DFT results

ordered HgSe₀.₇₅S₀.₂₅ in I4̄2m, (0 0 1)-oriented surface by DFT (r2SCAN) (remark: on the second side of (001), next to Hg and S) → barrier to splitting gaseous H2 in r2SCAN 1.28 eV, transition-state energy for splitting H2 in r2SCAN 1.28 eV, energy of H2's fragments side by side in r2SCAN 0.49 eV
In₂AuPdRh in P2/m, (0 0 1)-oriented surface by DFT (r2SCAN) (remark: on the PdIn side of (001), next to Pd) → barrier to splitting gaseous H2 in r2SCAN 0.75 eV, transition-state energy for splitting H2 in r2SCAN 0.75 eV
Mg₃Y₂ONSe₃Br in P2₁/m, (1 1 3̄)-oriented surface by DFT (r2SCAN) (remark: on (11−3), next to N and Y) → barrier to splitting gaseous H2 in r2SCAN 0.11 eV, barrier to splitting adsorbed H2 in r2SCAN 0.24 eV, transition-state energy for splitting H2 in r2SCAN 0.11 eV, energy of H2's fragments side by side in r2SCAN -0.48 eV
GaNbO2 in P-6m2, (0001) surface by DFT (r2SCAN) (remark: on (0001), next to Ga and O) → barrier to splitting gaseous H2 in r2SCAN 0.72 eV, transition-state energy for splitting H2 in r2SCAN 0.72 eV, energy of H2's fragments side by side in r2SCAN 0.64 eV
Ba3O2Te in Immm, (010) surface by the study of a molecule's splitting in DFT (r²SCAN, on a path from the gas that only a learned potential relaxed) (remark: on (010)) → barrier to splitting gaseous H2 in r2SCAN 0 eV
Ba₂₀OTe₁₉ in P1̄, (0 0 1)-oriented surface by DFT (r2SCAN) (remark: on (001), with the saddle 0.10 eV below the gas) → barrier to splitting gaseous H2 in r2SCAN 0 eV
CoSbSe in Pbca, (0 0 1)-oriented surface by DFT (r2SCAN) (remark: on (001), next to Co and Se) → barrier to splitting gaseous H2 in r2SCAN 1.13 eV, barrier to splitting adsorbed H2 in r2SCAN 1.59 eV, transition-state energy for splitting H2 in r2SCAN 1.13 eV, energy of H2's fragments side by side in r2SCAN 0.50 eV
manganese monoxide in I4̄m2, (1 0 0)-oriented surface by DFT (r2SCAN) (remark: on (100), next to Mn) → barrier to splitting gaseous H2 in r2SCAN 1.55 eV, barrier to splitting adsorbed H2 in r2SCAN 1.67 eV, transition-state energy for splitting H2 in r2SCAN 1.55 eV, energy of H2's fragments side by side in r2SCAN 0.99 eV
LiRuAlSi in F-43m, (110) surface by the study of a molecule's splitting in DFT (r²SCAN, on a path from the gas that only a learned potential relaxed) (remark: on (110)) → barrier to splitting gaseous H2 in r2SCAN 0 eV
CrNi₄LiO₆ in C2/m, (1 3 1)-oriented surface by DFT (r2SCAN) (remark: on (131), next to Ni and O) → barrier to splitting gaseous H2 in r2SCAN 0.53 eV, barrier to splitting adsorbed H2 in r2SCAN 0.69 eV, transition-state energy for splitting H2 in r2SCAN 0.53 eV, energy of H2's fragments side by side in r2SCAN 0.42 eV
Ir₄Ge₃Sb₆Se₃ in R3̄, (022̄1)-oriented surface by DFT (r2SCAN) (remark: on (02−21)) → barrier to splitting gaseous H2 in r2SCAN 0 eV
Ag₆NiMg₉ in Pm3̄m, (1 1 0)-oriented surface by DFT (r2SCAN) (remark: on the Mg5NiAg2 side of (110), nearest to Ni) → barrier to splitting gaseous H2 in r2SCAN 0.13 eV, transition-state energy for splitting H2 in r2SCAN 0.13 eV